With HISS, we obtain for NbW₂B₆ in #166 (remark: doubtful: the cell and its end members may not have kept one structure) a ΔE_mix vs. P6/mmm NbB₂ and P6/mmm WB₂ of -30.25 meV/atom.